| Crystal | Space group | Functional | Remark | Mixing enthalpy with respect to Pm Cd$_{3}$SbBr$_{3}$ and Pm Cd$_{3}$SbCl$_{3}$ [meV atom⁻¹] |
|---|---|---|---|---|
| Cd3SbBrCl2 | Pm | SCAN | doubtful: it includes the strain energy of another functional's geometry | -0.043 |